First-principles data

1. KBaMn3GaAs4 (space group P2): r2SCAN meta-GGA volume 23.6 Å³ per atom
2. sodium nickel fluoride NaNiF₅ (space group P2₁2₁2₁), (100) slab, spin polarisation off: r2SCAN meta-GGA surface energy 0.15 J/m²
3. ruthenium tungsten telluride RuW₂Te₄ (space group P1̄): r2SCAN+rVV10 magnetic moment 0.00 μB per atom
4. zinc beryllium sulfide Zn₃Be₂S₅ (space group C2): HSE06 hybrid DFT calculated least direct gap 4.35 eV, density 3.56 g/cm³, energy above competing phases 20 meV/atom
5. Cd2Nb2O7 (space group Fd-3m): r2SCAN meta-GGA formation energy -2.35 eV per atom
6. Y₄Rh₃PtSbTe₃ (space group R3m): r2SCAN+rVV10 formation energy -1.25 eV per atom
7. Mg₂SeS (space group P4̄m2): r2SCAN meta-GGA density 2.71 g/cm³, energy above competing phases 26 meV/atom, cohesive energy 3.77 eV/atom
8. As₃Se₂ (space group R3̄m): rev-vdW-DF2 density 5.71 g/cm³, energy above competing phases 49 meV/atom, states at Fermi level 0.48 per eV per atom
9. HfNbCu (space group P4/nmm): r2SCAN meta-GGA density 10.86 g/cm³, energy above competing phases 20 meV/atom, cohesive energy 5.68 eV/atom, states at Fermi level 0.77 per eV per atom
10. intermetallic Ag₂ZnIn₇(211) (space group I4/mmm): r2SCAN meta-GGA surface energy 0.52 J/m²
11. Ru2IrZnSi2 (space group P-3m1): r2SCAN meta-GGA density 11.25 g/cm³, energy above competing phases -5 meV/atom, cohesive energy 5.64 eV/atom, states at Fermi level 0.19 per eV per atom
12. ZnGa4ON4 (space group Imm2), (100) surface: r2SCAN meta-GGA ionization energy 5.23 eV
13. tin silicide SnSi (space group P6₃mc): HSE06 hybrid DFT volume 27.1 Å³ per atom
14. Na3SnBi2 (space group P4/mmm): r2SCAN+rVV10, for the best-conducting or the mean polarisation energy of the lowest plasmon for the best-conducting or the mean polarisation 3.62 eV
15. yttrium aluminum nitride YAl₃N₄ (space group P6₃mc): r2SCAN meta-GGA formation energy -1.53 eV per atom
16. tungsten molybdenum sulfide WMoS₄ (space group P6̄m2), carriers: holes: a model fitted to full electron-phonon transport (PBEsol, on bands fitted to HSE06's) best power factor with holes, as a mean over directions, by a model fitted to full matrix elements 28 μW/(cm K²)
17. LiCa2Si (space group Fm-3m): r2SCAN meta-GGA volume 24.1 Å³ per atom
18. SbNOF₆ (space group P1): r2SCAN+rVV10 calculated band gap 3.53 eV
19. scandium gallium sulfide Sc₄GaS₃ (space group I4/mmm): r2SCAN meta-GGA volume 18.6 Å³ per atom
20. Ag₂SiTe₃(101) (space group Cc): r2SCAN meta-GGA surface energy 0.27 J/m²
21. lithium iodide Li₂I₃ (space group C2/m): QSGW with the vertex band gap by QSGW with the vertex 3.73 eV, least direct gap by QSGW with the vertex 4.11 eV
22. In₄SeS₃ (space group P6₃/mmc): r2SCAN+rVV10 density 4.83 g/cm³, energy above competing phases 12 meV/atom, cohesive energy 3.50 eV/atom
23. Ra2HfO4 (space group Pbam): G0W0@r2SCAN complexity factor of the holes by G0W0 1.8, hole mass by G0W0, in the lightest direction 1.24 mₑ, hole mass by G0W0, in the heaviest direction 2.18 mₑ, assured complexity factor of the holes by G0W0 1.8, assured density-of-states mass of the holes by G0W0 2.41 mₑ
24. Mg2Ni3O8 (space group C2/m), temperature: 300: r2SCAN+U lattice thermal conductivity along c at 300 K by the Boltzmann equation in r2SCAN+U 31.17 W/(m K)
25. magnesium mercury cadmium sulfide Mg₂HgCdS₄ (space group I4̄2m): r2SCAN, harmonic lowest optical phonon at Γ (negative if imaginary) by r2SCAN 46 cm⁻¹, highest phonon at Γ without the LO shift by r2SCAN 343 cm⁻¹, lowest phonon among the waves that double the cell (negative if imaginary) by r2SCAN 32 cm⁻¹, most imaginary phonon (negative, or 0 if there is none) by r2SCAN 0 cm⁻¹, top of the phonon spectrum by r2SCAN 385 cm⁻¹, mean phonon frequency by r2SCAN 204 cm⁻¹
26. nickel hafnium sulfide Ni₂HfS₄ (space group I4₁/a): r2SCAN meta-GGA volume 16.2 Å³ per atom
27. Pr₂Dy₂Bi₂O₈BrCl (space group P4mm): r2SCAN meta-GGA bulk modulus 57 GPa
28. sodium silver gold sulfide Na₃Ag₂AuS₃ (space group Cmcm): r2SCANh calculated least direct gap 2.99 eV, calculated band gap with spin-orbit coupling 2.54 eV, density 3.84 g/cm³, energy above competing phases 39 meV/atom
29. Re7Mn2Cu (space group P-6m2): r2SCAN meta-GGA calculated band gap 0.00 eV
30. palladium tin sulfide PdSnS (space group P2₁3): r2SCAN+rVV10 density 7.36 g/cm³, energy above competing phases -27 meV/atom, cohesive energy 4.23 eV/atom
31. NbOI3 (space group Cm): r2SCAN+rVV10 formation energy -1.16 eV per atom
32. Ti₂N₂F (space group I4/mmm): r2SCAN meta-GGA volume 10.5 Å³ per atom